Computed values

AuInBi [P63mc] by GGA-PBEsol -> volume 26 Å³ per atom
Sc$_{2}$Ru$_{12}$P$_{7}$ [P$\bar{6}$, #174], Cl dopant on a P site (Cl$_\text{P}$) (7-fold site), 1 in 14 by r2SCAN+D3(BJ) -> density of states within about 0.4 eV of the Fermi level 0.395 states/eV per atom
Cu$_{2}$CrS$_{4}$, neutral missing Cu atom (v$_\text{Cu}$) in a sheet, 28-atom cell by N12-SX (remark: doubtful) -> ionization potential 5.9 eV
Y2Al3Si2 [C2/m], Hf substituting for Y, 1 in 8 by GGA-PBEsol -> density of states within about 0.4 eV of the Fermi level 0.276 states/eV per atom
ordered Sn$_{0.375}$Ge$_{0.625}$Se$_{0.125}$Te$_{0.875}$ [P1, #1], S dopant on a Te site (S$_\text{Te}$) (site 2 of 7), 1 in 14 by MS-PBEl -> theoretical widest gap near the Fermi level 0.215 eV, theoretical gap between filled and empty levels 0.215 eV
BeHg$_{5}$Te$_{6}$ [Cm, #8], Ag dopant on a Hg site (Ag$_\text{Hg}$) (site 1 of 3), 1 in 15 by HSE06 -> substitution energy 0.7 eV
Ta$_{5}$Fe(101) surface [P4/mmm, #123], 12.1 Å film by HSE06 -> density of states within about 0.2 eV of the Fermi level 0.728 states/eV per atom, spin polarisation near the Fermi level -3.83 %, largest spin moment on one atom 2.593 μB
Cs2AuBr7 [I4/mmm], (100) surface, 15.9 Å film by GGA-PBEsol -> ionization potential 6.2 eV
CsNbCl6 [R-3m] by mBEEF -> theoretical widest gap near the Fermi level 2.508 eV, theoretical gap between filled and empty levels 2.508 eV
CuZn$_{2}$AlS$_{4}$ [I$\bar{4}$2m, #121], Ti dopant on an Al site (Ti$_\text{Al}$), 1 in 5 by N12 (remark: doubtful) -> theoretical widest gap near the Fermi level 1.125 eV
TlHgInBr3Cl3 [P1] by GGA-PBEsol (remark: doubtful: two programs disagree under PBEsol) -> highest zone-centre vibration of the computed cell 260.3 cm⁻¹, longitudinal speed of sound in a polycrystal 2.054 km/s
Ru$_{5}$Ni$_{2}$(11$\bar{2}$0) surface [R$\bar{3}$m, #166], 6.6 Å film by GGA-PBEsol -> surface energy 3.0 J/m²
TiW$_{2}$NbO$_{8}$(010) surface [Cmm2, #35], 3.4 Å film by r²SCAN -> work function 5.1 eV
Ir$_{8}$AgPtCu$_{2}$ [Imm2, #44] by r2SCAN+SOC -> density of states within about 0.4 eV of the Fermi level 1.127 states/eV per atom, energy of mixing from Ir4AgCu and Ir4PtCu in the Amm2 structure -0.687 meV/atom
Nb3In [Pm-3n], W substituting for In, 1 in 8 by LDA (remark: doubtful: it includes the strain energy of another functional's geometry) -> substitution energy -0.5 eV
BaPtTe(11$\bar{2}$0) surface [P6$_{3}$/mmc, #194], 6.9 Å film by r²SCAN -> ionization potential 3.6 eV
Sr5Ga5Bi [P-6m2], In substituting for Bi, 1 in 4 by HSE06 -> density of states within about 0.4 eV of the Fermi level 0.240 states/eV per atom
Bi$_{2}$Se$_{2}$Te, S dopant on a Se site (S$_\text{Se}$) (3-fold site) in a sheet, 25% S by LDA (remark: doubtful) -> ionization potential 5.6 eV
TiGeO4 [I-4m2], (100) surface, 7.4 Å film by r2SCAN+SOC (remark: doubtful: it includes the strain energy of another functional's geometry) -> surface energy 0.9 J/m²
Ca$_{2}$YAgSe$_{4}$ [P2/m, #10] by SCAN -> formation energy -1.8 eV per atom
Ba$_{6}$PtS$_{5}$ [C2/m, #12] by HSE06 (remark: doubtful) -> hole mass (harmonic mean over directions) 1.443 m_e
TiSn3S2Se6, sheet by HLE17 -> electron affinity 7.1 eV
MgLiCuSiSTe$_{3}$ [P1, #1] by GGA-PBEsol -> longitudinal speed of sound in a polycrystal 3.921 km/s, transverse speed of sound in a polycrystal 1.970 km/s, elastic Debye temperature 222.9 K
Sb$_{2}$STe$_{2}$ [P2/m, #10] by r2SCAN+D3(BJ) -> shear modulus (Hill average) 16.79 GPa, Young's modulus (Hill average) 42.16 GPa, highest zone-centre vibration of the computed cell 232.8 cm⁻¹, Poisson's ratio (Hill average) 0.256